Relaxed structures from a DFT study of these cases:
- an O vacancy with added N near the interface of amorphous HfO2 on amorphous SiO2
- an O vacancy near the interface of amorphous HfO2 on amorphous SiO2

They can include metastable forms and reference structures, such as a clean host or a free molecule. Learned potentials proposed many of the starting structures, and made any amorphous part.

A periodic cell (Hf40NO149Si35, charge +1), relaxed in HSE06:
225
Lattice="11 0 0 0 11 0 0 0 24.3671" pbc="T T T"
O 7.032 3.659 0.095
Hf 8.019 7.362 0.099
Si 8.005 2.349 0.169
Hf 3.268 10.714 0.254
O 0.774 8.63 0.465
O 1.167 3.27 0.587
O 7.049 1.215 0.908
Hf 4.322 7.565 0.933
O 9.321 2.795 1.051
Hf 10.582 4.651 1.11
O 6.236 8.029 1.25
Hf 10.787 10.228 1.24
O 1.547 0.217 1.319
O 8.716 5.762 1.333
O 9.02 8.676 1.423
Hf 7.3 10.078 1.502
O 3.948 0.84 1.875
O 3.424 9.247 1.879
O 9.105 0.147 1.969
Hf 2.215 2.089 2.073
O 0.599 5.877 2.34
O 4.169 3.31 2.461
O 3.381 6.679 2.497
Hf 5.66 1.91 2.619
O 7.385 2.951 2.904
O 5.837 10.791 2.896
O 0.255 1.638 3.027
Hf 7.814 4.923 2.992
O 0.215 9.06 2.962
Hf 9.298 1.906 3.081
O 9.777 4.151 3.191
Hf 1.635 7.594 3.29
O 5.876 5.478 3.435
O 7.628 9.26 3.368
O 1.735 3.587 3.471
Hf 9.356 8.284 3.475
Hf 3.692 10.438 3.507
Hf 3.885 4.975 3.615
O 2.575 1.026 3.924
O 8.235 6.649 4.056
Hf 0.348 4.973 4.344
O 8.271 0.639 4.385
O 10.901 7.083 4.509
O 2.749 8.768 4.495
O 5.475 1.684 4.598
O 2.168 5.967 4.66
Hf 6.667 10.245 4.847
Hf 1.171 2.024 5.001
O 10.011 2.432 5.218
O 7.466 4.443 5.25
O 4.669 10.239 5.215
O 3.921 3.925 5.347
Hf 6.553 6.357 5.362
O 6.16 8.306 5.388
O 9.34 8.989 5.413
O 4.534 6.346 5.584
O 0.342 0.228 5.715
O 1.235 3.864 5.942
O 10.088 5.27 5.967
Hf 9.275 0.416 6.117
Hf 4.15 8.413 6.162
Hf 4.572 2.227 6.278
Hf 8.846 3.719 6.417
Hf 9.889 7.287 6.364
O 2.571 1.678 6.556
Hf 2.766 5.188 6.619
O 7.374 10.721 6.697
O 7.941 6.671 6.954
O 8.501 1.89 7.218
O 0.525 8.041 7.226
Hf 0.918 10.063 7.218
O 2.884 9.799 7.279
O 4.984 0.631 7.53
O 3.121 7.052 7.462
O 6.057 2.912 7.583
O 9.905 10.381 7.781
O 5.124 8.722 7.933
O 3.526 3.725 7.952
O 1.204 5.503 8.067
Hf 6.875 0.989 8.26
O 8.983 4.359 8.333
O 5.662 5.756 8.41
Hf 2.101 2.169 8.506
O 1.072 0.406 8.7
Hf 7.731 6.04 8.909
Hf 4.128 10.376 8.929
Hf 1.762 7.391 8.963
O 0.27 2.891 9.062
Hf 5.212 3.903 9.234
O 9.686 6.665 9.207
Hf 10.782 4.851 9.361
Hf 4.877 7.417 9.432
O 3.513 1.328 9.552
O 3.197 8.68 9.639
O 6.164 10.451 9.568
O 8.502 1.115 9.681
O 0.464 8.935 9.671
O 6.934 7.601 9.85
Hf 10.216 10.812 9.762
O 3.364 6.173 10.046
O 6.024 2.186 10.116
N 1.286 3.351 10.118
O 7.021 4.533 10.137
O 0.862 6.242 10.588
Hf 8.025 2.838 10.695
O 9.067 9.356 10.668
Hf 10.345 7.745 10.944
O 3.962 3.769 10.966
O 9.784 3.8 10.99
Hf 7.073 9.38 11.02
O 10.815 0.871 11.261
O 5.116 8.407 11.342
O 3.986 10.692 11.353
Hf 4.191 1.751 11.506
Hf 2.559 5.159 11.573
Hf 0.211 2.634 11.907
O 8.933 6.671 11.911
O 7.256 10.91 12.209
Si 4.205 9.391 12.284
O 2.377 1.952 12.415
O 7.896 2.404 12.558
O 0.323 7.955 12.61
O 1.042 4.395 12.944
O 5.441 1.668 12.989
O 7.248 8.222 13.018
O 2.906 8.795 13.026
Si 6.979 1.192 13.141
O 3.507 5.973 13.07
Si 8.368 7.05 13.349
O 5.218 9.763 13.521
O 0.328 2.09 13.845
Si 1.797 1.456 13.891
O 1.693 10.873 13.907
O 7.686 5.835 14.15
Si 0.035 7.61 14.152
Si 6.193 8.693 14.222
O 9.649 4.172 14.275
O 9.431 7.768 14.339
Si 0.246 4.554 14.424
Si 2.193 9.432 14.358
Si 4.341 6.082 14.452
O 5.384 7.339 14.512
O 5.051 4.632 14.645
O 0.434 6.14 14.627
O 7.396 0.894 14.663
O 2.819 1.992 14.989
O 0.949 8.633 14.984
Si 8.398 4.762 15.144
O 7.131 9.372 15.348
O 3.282 9.54 15.527
O 7.221 3.812 15.753
O 0.741 3.932 15.827
O 3.477 6.319 15.813
Si 7.767 10.83 15.796
Si 5.609 3.908 15.995
O 9.348 10.952 16.166
O 4.97 2.448 16.3
O 9.116 5.48 16.394
Si 3.427 1.994 16.484
O 0.393 1.484 16.863
Si 0.942 3.009 17.134
Si 3.42 10.002 17.056
O 7.092 0.21 17.201
O 3.152 0.578 17.186
O 5.074 4.809 17.248
Si 4.18 6.17 17.274
Si 10.082 0.695 17.42
O 2.544 3.018 17.374
O 4.943 9.846 17.437
O 5.26 7.325 17.597
Si 8.941 5.741 17.967
O 2.522 9.07 18.006
O 9.218 1.845 18.195
O 7.608 6.541 18.223
Si 6.226 10.328 18.212
O 3.045 6.419 18.401
O 0.202 3.513 18.489
O 10.199 6.597 18.48
O 10.405 10.595 18.567
Si 6.427 7.462 18.7
O 6.964 8.983 18.716
O 8.75 4.359 18.762
Si 9.723 3.125 19.054
Si 2.63 7.855 19.07
O 5.918 0.24 19.493
O 1.206 7.674 19.736
Si 10.671 7.269 19.859
Si 9.894 10.229 20.062
O 5.93 6.999 20.172
O 3.687 8.311 20.226
O 9.853 8.625 20.209
O 8.423 10.816 20.366
Si 6.995 0.506 20.653
O 9.653 2.865 20.667
O 7.169 2.093 20.794
O 10.458 6.187 21.056
Si 4.738 7.492 21.147
O 10.925 10.899 21.126
Si 8.335 2.844 21.613
O 3.92 6.247 21.771
O 7.79 4.307 22.021
O 6.356 10.932 22.007
O 5.415 8.459 22.28
O 1.04 7.496 22.533
Si 0.434 0.304 22.589
O 0.984 1.844 22.609
Si 10.667 6.578 22.614
O 5.187 4.181 22.707
O 2.586 4.077 22.816
Si 3.867 5.1 22.922
O 1.739 10.257 22.937
O 8.533 2.037 23.026
Si 6.112 9.727 23.01
O 9.424 7.436 23.132
Si 6.674 4.6 23.164
Si 1.935 2.784 23.541
Si 1.61 8.635 23.479
O 6.745 6.133 23.583
O 10.82 5.348 23.662
O 7.479 9.347 23.811
O 10.427 10.962 23.773
O 3.183 8.569 23.861
O 3.029 1.776 24.188
O 5.208 10.286 24.244
O 3.928 5.869 24.336

A periodic cell (Hf40NO149Si35, net moment 1 μB), relaxed in HSE06:
225
Lattice="11 0 0 0 11 0 0 0 24.3671" pbc="T T T"
O 7.013 3.694 0.073
Si 7.974 2.386 0.193
Hf 8.032 7.363 0.159
Hf 3.322 10.778 0.222
O 1.19 3.275 0.557
O 0.801 8.76 0.574
O 7.011 1.275 0.941
Hf 4.328 7.613 0.894
O 9.288 2.82 1.081
Hf 10.589 4.627 1.156
O 6.239 8.028 1.214
O 1.651 0.278 1.275
O 9.021 8.722 1.411
Hf 10.826 10.426 1.388
O 8.718 5.843 1.507
Hf 7.257 10.096 1.486
O 3.99 0.914 1.867
O 3.47 9.306 1.862
O 9.003 0.153 1.976
Hf 2.232 2.116 2.06
O 0.653 5.871 2.292
O 4.159 3.401 2.523
O 3.44 6.723 2.468
Hf 5.645 1.972 2.7
O 0.146 1.387 2.9
O 5.832 10.812 2.933
O 7.369 3.028 2.981
O 0.192 9.136 2.998
Hf 9.23 1.888 3.103
O 9.815 4.129 3.228
Hf 7.906 4.976 3.227
Hf 1.623 7.636 3.222
O 7.531 9.149 3.307
O 1.499 3.457 3.4
Hf 9.328 8.297 3.416
Hf 3.723 10.472 3.493
O 5.987 5.524 3.637
Hf 4.017 5.109 3.672
O 2.531 1.018 3.9
Hf 0.394 4.989 4.326
O 8.345 6.682 4.342
O 8.175 0.601 4.364
O 10.916 7.107 4.401
O 2.754 8.771 4.45
O 5.339 1.702 4.628
O 2.197 5.988 4.585
Hf 6.666 10.115 4.851
Hf 1.117 1.975 4.984
O 9.994 2.33 5.166
O 4.676 10.181 5.212
O 3.897 3.906 5.317
O 9.277 9.096 5.316
O 7.653 4.439 5.439
O 6.146 8.189 5.457
O 4.483 6.308 5.568
O 0.277 0.175 5.699
Hf 6.551 6.242 5.694
O 1.288 3.88 5.809
O 10.187 5.301 6.023
Hf 9.193 0.351 6.083
Hf 4.121 8.381 6.13
Hf 9.829 7.303 6.211
Hf 4.449 2.216 6.341
O 2.437 1.639 6.587
Hf 9.092 3.625 6.57
Hf 2.768 5.161 6.578
O 7.296 10.67 6.694
O 8.055 6.792 7.064
O 0.458 8.055 7.119
O 8.374 1.848 7.154
Hf 0.804 10.092 7.25
O 2.753 9.697 7.363
O 4.888 0.57 7.528
O 3.189 7.016 7.47
O 5.916 2.894 7.6
O 9.795 10.33 7.771
O 3.434 3.692 7.923
O 5.079 8.758 7.889
O 0.024 3.068 7.992
O 1.261 5.545 7.999
O 5.839 5.771 8.079
Hf 6.762 0.993 8.229
Hf 1.829 2.234 8.488
O 8.824 4.267 8.484
O 0.869 0.474 8.713
Hf 1.68 7.445 8.771
Hf 4.031 10.335 8.939
Hf 7.793 6.043 8.954
Hf 5.11 4.011 9.243
Hf 10.852 4.666 9.198
O 9.802 6.512 9.244
Hf 4.901 7.367 9.326
O 3.337 1.253 9.494
O 8.432 1.139 9.641
O 0.425 8.954 9.582
O 6.096 10.461 9.588
O 3.192 8.487 9.668
O 6.93 7.609 9.796
Hf 10.086 10.82 9.756
O 3.841 5.782 9.967
O 5.968 2.232 10.063
O 6.891 4.628 10.187
N 1.459 3.486 10.313
O 1.085 6.298 10.471
Hf 8.019 2.929 10.563
O 9.06 9.268 10.651
O 9.934 3.674 10.855
Hf 10.413 7.682 10.887
O 3.874 3.607 10.969
Hf 7.049 9.355 10.987
O 10.781 0.865 11.221
O 5.125 8.333 11.289
O 3.899 10.576 11.269
Hf 4.186 1.648 11.389
Hf 2.564 5.12 11.473
Hf 0.325 2.574 11.942
O 8.965 6.629 11.86
Si 4.183 9.298 12.211
O 7.343 10.883 12.16
O 2.388 1.825 12.395
O 7.882 2.431 12.417
O 0.373 7.823 12.577
O 5.453 1.577 12.881
Si 7.015 1.194 13.03
O 1.022 4.345 13.022
O 7.265 8.191 12.963
O 2.924 8.705 13.027
O 3.492 5.898 13.052
Si 8.394 7.029 13.292
O 5.219 9.725 13.417
O 0.358 1.923 13.848
Si 1.871 1.412 13.905
O 7.716 5.822 14.113
Si 0.06 7.576 14.129
Si 6.185 8.66 14.141
O 1.961 10.844 14.077
O 9.454 7.765 14.275
O 9.66 4.151 14.357
Si 4.345 6.038 14.406
O 5.388 7.301 14.422
Si 2.299 9.331 14.401
Si 0.257 4.551 14.48
O 7.455 0.919 14.562
O 5.083 4.609 14.643
O 0.43 6.134 14.711
O 2.838 2.146 14.942
O 0.958 8.632 14.939
Si 8.398 4.788 15.166
O 7.082 9.379 15.275
O 3.379 9.28 15.598
Si 7.674 10.853 15.731
O 7.238 3.821 15.779
O 3.526 6.305 15.795
O 0.732 3.887 15.875
Si 5.625 3.906 16.004
O 4.983 2.448 16.308
O 9.212 10.913 16.261
Si 3.439 1.993 16.428
O 9.041 5.585 16.413
O 0.333 1.424 16.869
O 6.809 0.26 17.024
O 3.17 0.506 16.958
Si 3.376 9.928 17.073
Si 0.93 2.929 17.155
Si 4.28 6.215 17.233
O 5.083 4.798 17.261
O 2.53 2.904 17.411
O 5.47 7.29 17.437
Si 10.029 0.649 17.46
O 4.792 9.75 17.75
Si 8.98 5.739 18.007
O 2.36 9.117 18.026
Si 6.182 10.36 18.185
O 9.174 1.791 18.254
O 3.2 6.558 18.386
O 0.207 3.425 18.521
O 10.295 6.508 18.516
O 7.735 6.586 18.466
O 7.066 9.058 18.559
O 10.401 10.569 18.61
O 8.765 4.313 18.713
Si 6.505 7.542 18.651
Si 9.717 3.084 19.076
Si 2.628 7.917 19.089
O 5.988 0.277 19.477
O 1.258 7.571 19.795
Si 10.714 7.213 19.901
O 5.881 7.185 20.098
Si 9.908 10.191 20.109
O 9.907 8.584 20.219
O 3.635 8.439 20.259
O 8.429 10.753 20.423
Si 7.026 0.499 20.673
O 9.661 2.875 20.692
O 7.204 2.083 20.81
O 10.485 6.167 21.121
Si 4.705 7.585 21.125
O 10.901 10.887 21.188
Si 8.344 2.856 21.642
O 3.922 6.292 21.697
O 7.789 4.324 22.005
O 6.331 10.937 22.003
O 5.395 8.481 22.304
Si 0.428 0.344 22.637
O 0.996 1.879 22.584
O 1.01 7.534 22.646
O 5.188 4.24 22.661
Si 10.651 6.596 22.676
O 2.584 4.125 22.774
Si 3.864 5.156 22.866
Si 6.139 9.73 23.02
O 1.73 10.301 22.957
O 8.527 2.059 23.057
Si 6.674 4.635 23.148
O 9.401 7.457 23.148
Si 1.963 2.816 23.506
O 6.772 6.159 23.577
Si 1.581 8.706 23.558
O 10.765 5.358 23.718
O 7.507 9.351 23.796
O 10.458 0.058 23.864
O 3.176 8.637 23.856
O 3.091 1.818 24.108
O 3.918 5.935 24.27
O 5.274 10.293 24.285

A periodic cell (Hf40NO149Si35, charge -1), relaxed in HSE06:
225
Lattice="11 0 0 0 11 0 0 0 24.3671" pbc="T T T"
O 7.014 3.69 0.054
Si 7.97 2.379 0.189
Hf 8.044 7.344 0.176
Hf 3.338 10.782 0.215
O 1.211 3.257 0.558
O 0.807 8.767 0.582
O 7.003 1.272 0.927
Hf 4.332 7.614 0.898
O 9.285 2.813 1.071
O 1.669 0.274 1.244
Hf 10.585 4.615 1.164
O 6.247 8.005 1.209
O 9.026 8.715 1.41
Hf 10.831 10.448 1.408
O 8.728 5.83 1.521
Hf 7.259 10.09 1.484
O 3.991 0.917 1.869
O 3.488 9.307 1.864
O 8.987 0.149 1.969
Hf 2.217 2.096 2.08
O 0.666 5.853 2.285
O 4.16 3.405 2.534
O 3.455 6.72 2.466
Hf 5.644 1.975 2.712
O 0.135 1.336 2.826
O 5.845 10.81 2.933
O 7.377 3.019 2.988
O 0.202 9.142 2.996
Hf 9.237 1.879 3.108
O 9.83 4.11 3.224
Hf 1.637 7.637 3.223
Hf 7.921 4.969 3.283
O 7.532 9.131 3.298
O 1.476 3.414 3.417
Hf 9.338 8.294 3.416
Hf 3.742 10.47 3.5
Hf 4.04 5.114 3.692
O 6.007 5.515 3.665
O 2.514 0.991 3.905
Hf 0.409 4.982 4.325
O 8.188 0.59 4.362
O 8.38 6.687 4.354
O 10.941 7.113 4.39
O 2.774 8.767 4.442
O 5.308 1.694 4.625
O 2.211 5.984 4.573
Hf 6.689 10.088 4.858
Hf 1.149 1.968 5.043
O 10.029 2.305 5.152
O 4.701 10.166 5.211
O 3.899 3.901 5.317
O 9.281 9.104 5.307
O 7.7 4.446 5.453
O 6.166 8.164 5.47
O 4.492 6.3 5.576
O 0.303 0.161 5.722
O 1.302 3.893 5.81
Hf 6.565 6.218 5.767
O 10.205 5.31 6.002
Hf 9.216 0.332 6.082
Hf 4.138 8.373 6.136
Hf 9.857 7.308 6.207
Hf 4.444 2.215 6.364
O 2.443 1.652 6.619
Hf 9.165 3.609 6.609
Hf 2.773 5.162 6.594
O 7.316 10.654 6.691
O 8.39 1.839 7.133
O 8.099 6.816 7.082
O 0.468 8.08 7.122
Hf 0.83 10.119 7.304
O 2.777 9.707 7.37
O 4.911 0.561 7.525
O 3.192 7.024 7.46
O 5.932 2.888 7.588
O 9.809 10.347 7.787
O 0.01 3.084 7.939
O 3.454 3.696 7.92
O 5.1 8.75 7.887
O 1.26 5.557 7.991
O 5.889 5.781 8.024
Hf 6.786 0.998 8.226
O 8.811 4.259 8.479
Hf 1.838 2.296 8.591
O 0.877 0.51 8.755
Hf 1.69 7.446 8.77
Hf 4.059 10.341 8.946
Hf 7.838 6.041 8.964
Hf 5.143 4.007 9.244
Hf 10.882 4.625 9.243
O 9.819 6.506 9.287
Hf 4.919 7.363 9.324
O 3.371 1.268 9.497
O 8.446 1.145 9.639
O 0.448 8.973 9.58
O 6.126 10.445 9.579
O 3.22 8.483 9.665
O 6.942 7.598 9.805
Hf 10.096 10.845 9.778
O 3.859 5.754 9.896
O 5.999 2.204 10.029
O 6.89 4.641 10.184
N 1.42 3.549 10.266
O 1.13 6.34 10.473
Hf 7.979 2.916 10.594
O 9.08 9.273 10.657
O 9.815 3.728 10.896
Hf 10.447 7.689 10.895
O 4.073 3.642 11.033
Hf 7.069 9.346 10.981
O 10.765 0.915 11.231
O 3.926 10.574 11.249
O 5.138 8.323 11.293
Hf 4.187 1.67 11.4
Hf 2.591 5.04 11.391
Hf 0.296 2.678 11.849
O 8.995 6.651 11.89
Si 4.193 9.3 12.198
O 7.351 10.874 12.164
O 2.401 1.841 12.377
O 7.831 2.431 12.451
O 0.372 7.861 12.601
O 5.432 1.53 12.907
Si 6.997 1.17 13.044
O 1.019 4.372 12.984
O 3.476 5.885 13.012
O 7.275 8.197 12.976
O 2.92 8.738 13.014
Si 8.411 7.046 13.313
O 5.223 9.722 13.414
O 0.341 2.023 13.801
Si 1.814 1.423 13.854
O 1.801 10.841 14.01
O 7.717 5.843 14.132
Si 0.065 7.566 14.144
Si 6.176 8.649 14.138
O 9.639 4.142 14.332
O 9.461 7.779 14.31
Si 0.244 4.522 14.44
Si 4.318 6.032 14.361
O 5.369 7.294 14.403
Si 2.26 9.366 14.368
O 7.446 0.893 14.576
O 5.063 4.605 14.617
O 0.403 6.108 14.698
O 2.806 2.064 14.938
O 0.987 8.592 14.97
Si 8.392 4.778 15.154
O 7.061 9.359 15.294
O 3.359 9.391 15.552
Si 7.67 10.828 15.74
O 7.22 3.818 15.76
O 3.509 6.307 15.764
O 0.711 3.881 15.854
Si 5.605 3.9 15.971
O 4.961 2.443 16.279
O 9.213 10.886 16.264
Si 3.418 1.986 16.419
O 9.052 5.54 16.417
O 0.326 1.417 16.859
O 6.827 0.247 17.046
O 3.163 0.531 17.043
Si 0.914 2.93 17.13
Si 3.368 9.949 17.059
O 5.064 4.789 17.233
Si 4.258 6.203 17.201
O 2.515 2.927 17.382
O 5.444 7.279 17.43
Si 10.027 0.637 17.454
O 4.795 9.739 17.707
Si 8.971 5.719 18.004
O 2.364 9.098 17.993
O 9.167 1.781 18.242
Si 6.173 10.34 18.184
O 3.176 6.535 18.358
O 7.715 6.566 18.428
O 0.193 3.421 18.503
O 10.276 6.499 18.526
Si 6.485 7.516 18.638
O 7.044 9.033 18.568
O 10.406 10.568 18.613
O 8.752 4.303 18.731
Si 9.709 3.07 19.069
Si 2.624 7.902 19.06
O 5.966 0.246 19.484
O 1.254 7.572 19.776
Si 10.711 7.207 19.903
O 5.874 7.145 20.088
Si 9.906 10.188 20.11
O 3.641 8.421 20.224
O 9.907 8.58 20.221
O 8.42 10.74 20.407
Si 7.017 0.483 20.669
O 9.659 2.85 20.684
O 7.199 2.067 20.796
O 10.497 6.165 21.126
Si 4.701 7.571 21.109
O 10.888 10.888 21.194
Si 8.34 2.839 21.633
O 3.906 6.29 21.689
O 7.788 4.31 21.984
O 6.338 10.927 22.009
O 5.394 8.478 22.276
Si 0.427 0.34 22.644
O 0.996 1.875 22.584
O 5.191 4.247 22.643
Si 10.66 6.589 22.686
O 1.017 7.53 22.654
O 2.588 4.12 22.773
Si 3.864 5.155 22.862
O 1.728 10.294 22.946
O 8.521 2.047 23.048
Si 6.148 9.71 23.017
Si 6.679 4.633 23.133
O 9.408 7.445 23.155
Si 1.978 2.802 23.504
O 6.789 6.156 23.556
Si 1.583 8.708 23.567
O 10.772 5.344 23.718
O 7.514 9.327 23.787
O 10.458 0.059 23.87
O 3.181 8.639 23.854
O 3.121 1.798 24.058
O 3.926 5.938 24.262
O 5.289 10.267 24.287

A periodic cell (Hf40O150Si35), relaxed in r2SCAN:
225
Lattice="11 0 0 0 11 0 0 0 24.3671" pbc="T T T"
O 7.001 3.701 0.103
Si 7.959 2.379 0.209
Hf 8.035 7.363 0.163
Hf 3.314 10.785 0.198
O 1.221 3.259 0.573
O 0.79 8.745 0.59
O 6.978 1.262 0.924
Hf 4.326 7.626 0.886
O 9.288 2.801 1.08
O 1.64 0.278 1.244
Hf 10.593 4.608 1.152
O 6.243 8.034 1.235
O 9.017 8.71 1.422
Hf 10.809 10.432 1.417
O 8.726 5.809 1.454
Hf 7.238 10.086 1.482
O 3.962 0.908 1.862
O 3.448 9.294 1.859
O 8.97 0.151 1.982
Hf 2.197 2.091 2.096
O 0.65 5.854 2.289
O 3.43 6.718 2.447
O 4.133 3.387 2.505
Hf 5.631 1.967 2.671
O 0.133 1.333 2.868
O 5.819 10.806 2.916
O 7.364 3.004 2.963
O 0.193 9.136 3.017
Hf 9.23 1.877 3.119
O 9.806 4.119 3.223
Hf 7.896 4.965 3.174
Hf 1.619 7.625 3.211
O 7.539 9.169 3.326
O 1.465 3.418 3.438
Hf 9.322 8.292 3.436
Hf 3.714 10.459 3.491
Hf 4.013 5.105 3.643
O 5.976 5.512 3.578
O 2.521 0.998 3.935
Hf 0.38 4.965 4.344
O 8.325 6.667 4.277
O 8.199 0.594 4.397
O 10.916 7.091 4.412
O 2.77 8.749 4.446
O 5.368 1.69 4.61
O 2.189 5.973 4.571
Hf 6.663 10.145 4.852
Hf 1.127 1.961 5.064
O 10.011 2.33 5.158
O 4.669 10.207 5.219
O 3.885 3.886 5.277
O 9.304 9.078 5.348
O 7.632 4.433 5.399
O 6.149 8.202 5.432
O 4.491 6.305 5.524
Hf 6.56 6.246 5.652
O 0.314 0.137 5.755
O 1.284 3.878 5.851
O 10.163 5.279 6.024
Hf 9.241 0.285 6.11
Hf 4.138 8.389 6.111
Hf 9.903 7.298 6.245
Hf 4.467 2.217 6.315
Hf 9.052 3.6 6.535
O 2.447 1.665 6.64
Hf 2.784 5.166 6.555
O 7.325 10.618 6.707
O 8.078 6.792 7.013
O 8.409 1.812 7.141
O 0.55 8.045 7.096
Hf 0.843 10.081 7.347
O 2.805 9.74 7.364
O 4.92 0.582 7.519
O 5.976 2.901 7.518
O 3.246 7.02 7.457
O 9.833 10.322 7.845
O 3.497 3.713 7.886
O 5.124 8.784 7.875
O 1.272 5.53 7.954
O 5.88 5.784 8.006
Hf 6.8 0.977 8.201
O 8.847 4.163 8.523
Hf 1.911 2.292 8.562
O 0.911 0.547 8.773
Hf 1.744 7.402 8.779
Hf 7.855 6.076 8.899
Hf 4.066 10.355 8.938
Hf 5.182 4.025 9.149
O 9.837 6.538 9.155
Hf 10.92 4.641 9.255
Hf 4.937 7.375 9.276
O 3.425 1.322 9.507
O 0.516 8.936 9.512
O 8.491 1.177 9.618
O 6.149 10.479 9.585
O 6.978 7.616 9.745
O 3.244 8.501 9.658
Hf 10.161 10.931 9.817
O 3.807 5.798 9.87
O 6.114 2.26 9.961
O 1.543 3.662 10.082
O 6.912 4.702 10.152
Hf 8.065 3.016 10.355
O 1.113 6.278 10.456
O 9.088 9.266 10.537
Hf 10.452 7.715 10.805
O 4.139 3.655 10.924
O 9.882 3.823 10.908
Hf 7.109 9.35 10.938
O 10.737 1.383 11.223
O 5.177 8.324 11.241
O 3.954 10.602 11.223
Hf 2.633 4.979 11.309
Hf 4.269 1.696 11.395
O 0.198 0.021 11.572
O 9.012 6.651 11.839
Si 4.219 9.301 12.136
O 7.525 10.889 12.109
O 2.603 2.017 12.392
O 8.207 2.411 12.394
O 0.391 7.868 12.512
Hf 10.3 2.807 12.643
O 5.683 1.68 12.793
O 7.278 8.199 12.93
Si 7.193 1.19 12.968
O 3.404 5.827 12.976
O 2.983 8.673 12.971
O 0.783 4.236 13.115
Si 8.435 7.075 13.259
O 5.263 9.763 13.338
Si 1.932 1.476 13.753
O 0.337 1.676 13.841
O 2.303 10.935 13.951
O 7.77 5.86 14.11
Si 0.083 7.703 14.066
Si 6.173 8.663 14.088
O 9.473 7.85 14.243
Si 4.281 6.041 14.304
O 5.343 7.304 14.321
Si 2.392 9.397 14.314
O 9.634 4.097 14.379
O 7.604 0.927 14.516
O 5.064 4.633 14.568
Si 0.257 4.681 14.593
O 0.423 6.257 14.723
O 0.978 8.803 14.825
O 2.662 2.307 14.937
Si 8.344 4.8 15.186
O 7.062 9.384 15.239
O 3.419 9.244 15.561
O 3.451 6.312 15.694
Si 7.678 10.847 15.709
O 7.177 3.837 15.759
Si 5.545 3.93 15.948
O 0.657 3.99 15.979
O 4.896 2.473 16.241
O 9.191 10.889 16.311
Si 3.339 2.03 16.366
O 9.103 5.504 16.41
O 3.071 0.512 16.812
O 6.754 0.301 16.948
O 0.266 1.476 16.885
Si 3.34 9.948 17.013
Si 4.185 6.255 17.148
Si 0.885 2.961 17.213
O 5.02 4.85 17.191
O 2.486 2.907 17.441
O 5.332 7.38 17.366
Si 9.988 0.668 17.498
O 4.722 9.862 17.774
Si 8.92 5.747 18
O 2.317 9.131 17.961
Si 6.149 10.421 18.147
O 7.608 6.585 18.231
O 9.114 1.817 18.276
O 3.093 6.559 18.303
O 10.194 6.562 18.527
Si 6.424 7.578 18.549
O 7.017 9.089 18.478
O 0.154 3.457 18.573
O 10.384 10.598 18.647
O 8.7 4.349 18.763
Si 2.574 7.932 19.034
Si 9.658 3.109 19.112
O 5.999 0.338 19.442
O 1.2 7.623 19.757
Si 10.664 7.241 19.912
O 5.86 7.19 20.016
Si 9.873 10.21 20.143
O 3.608 8.421 20.196
O 9.846 8.6 20.253
O 8.394 10.778 20.436
Si 6.994 0.534 20.68
O 9.632 2.886 20.721
O 7.167 2.12 20.83
O 10.478 6.164 21.111
Si 4.69 7.58 21.071
O 10.867 10.901 21.215
Si 8.315 2.873 21.673
O 3.922 6.28 21.654
O 7.784 4.349 22.044
O 6.281 10.95 21.994
O 5.388 8.482 22.243
O 0.951 1.888 22.61
O 1.01 7.526 22.64
Si 0.395 0.349 22.67
O 5.176 4.241 22.675
Si 10.659 6.574 22.676
O 2.568 4.127 22.76
Si 3.847 5.163 22.85
Si 6.126 9.719 23
O 1.699 10.3 22.964
O 8.5 2.049 23.067
O 9.402 7.429 23.15
Si 6.653 4.649 23.182
Si 1.97 2.806 23.501
O 6.731 6.18 23.6
Si 1.568 8.7 23.569
O 10.788 5.323 23.701
O 3.171 8.64 23.836
O 7.502 9.34 23.767
O 10.418 0.05 23.89
O 3.119 1.785 24.02
O 3.889 5.959 24.246
O 5.266 10.252 24.286
